{"formula": "free-standing Hf₀.₅Zr₀.₅O₂ slab (parent phase: polar orthorhombic Pca21, orientation: (011), cation layers: 8)", "case": "Ps along c, interleaved Hf and Zr atomic layers, each surface carrying 4 H₂O and the positive one donating 1 H⁺ to the negative one, counts per 37 Å² cell", "xc": "LDA on r²SCAN+rVV10 geometries", "remark": "not checked against measurements; some molecules are loosely bound and turn easily; sensitive to the arrangement of H", "vacuum level at the polarization's positive face minus that at its negative face [eV]": 0.09}
{"formula": "free-standing ZrO₂ slab (parent phase: polar orthorhombic Pca21, orientation: (001), cation layers: 2)", "case": "P ∥ c, 2 H₂O(ads) per face, 27 Å² cell", "xc": "LDA on r²SCAN+rVV10 geometries", "remark": "not checked against measurements; it may have no barrier to the lower form; sensitive to the arrangement of H; only metastable", "vacuum level at the polarization's positive face minus that at its negative face [eV]": -0.20}